Computed values

Q: What does DFT-PBEsol give for Hf5N6Zr (space group C2/m, #12)?
A: The computed E_g is 0.00 eV.

In experiments on O2Ti (anatase, I41/amd), the band gap is 3.25 eV.
Q: What does r2SCANh give for O2Ti (space group P3_221, #154)?
A: The computed E_g is 4.81 eV.

Q: What does GW (G0W0@PBE) give for Li2S (space group Fm-3m, #225) (on the lattice of Li2Se)?
A: The computed E_g is 5.13 eV.

Q: What does optB88-vdW give for O5W2 (space group Cmmm, #65) (+1% biaxial strain in the (001) plane)?
A: The computed E_g is 0.00 eV.

Q: What does HSE06@PBE give for B2NP (space group Pmm2, #25) (at 1.5 GPa)?
A: The computed E_g is 1.87 eV.

Task: estimate the DFT-HSE06 result for CoO (space group P4_2/mmc, #131).
Answer: computed E_g 0.00 eV

Task: estimate the PW91 result for PbSi9 (space group I-4m2, #119) (remark: doubtful: so small a gap may close between the k-points).
Answer: computed E_g 0.08 eV

When unstrained BN (h-BN, P63/mmc) is measured, the band gap is 6.1 eV.
Task: estimate the GW (G0W0@PBE) result for w-BN (-3% biaxial strain in the (10-10) plane, other dimensions held).
Answer: computed E_g 6.73 eV

Task: estimate the HSEsol result for As2Ba2Mn3O2 (space group I4/mmm, #139) (on the lattice of Ba2Zn3As2O2).
Answer: computed E_g 0.00 eV

Q: What does DFT-HSE06 give for K3ScI6 (space group Fm-3m)?
A: The computed E_g is 3.56 eV.

Task: estimate the DFT-PBE result for Co7Ge6Zr4 (space group Im-3m, #229) (-0.5% uniaxial strain along [110]).
Answer: computed E_g 0.00 eV

Task: estimate the MS2 result for AgLiS (space group F-43m, #216).
Answer: computed E_g 0.71 eV

Q: What does PBE0@PBE give for BaO2 (space group Pnma, #62)?
A: The computed E_g is 6.06 eV.

Experimentally, Mg0.5Zn0.5O (alloy) has a band gap of 4.5 eV (film, metastable solid solution).
Q: What does HSE06@PBE give for ordered Mg0.5Zn0.5O (space group P3m1, #156) (+2% biaxial strain in the (10-10) plane, other dimensions held)?
A: The computed E_g is 3.28 eV.

Experiment gives unstrained NbC0.5 (alloy, orthorhombic) a band gap of 0 eV (a metal, no gap).
Q: What does DFT-PBEsol give for Nb2C (space group P-3m1) (+1.6% biaxial strain in the (0001) plane)?
A: The computed E_g is 0.00 eV.

Q: What does GW (G0W0@PBE) give for O4ScTa (space group P-4m2, #115)?
A: The computed E_g is 3.84 eV.